Computed values

compound & system & theory & remark & mean optical permittivity \\
\hline
Al-doped tetragonal (P42/nmc) HfO2 with Al on 6.25% of cation sites and compensating vacancies on 1.56% of O sites & coherent with the (001) plane of the polar phase at -3% biaxial strain, in its own most stable orientation, one SQS supercell (Hf30Al2O63) & DFT (LDA) & not checked against measurements; the tetragonal cell is distorted, and is tetragonal only on average & 5.05 \\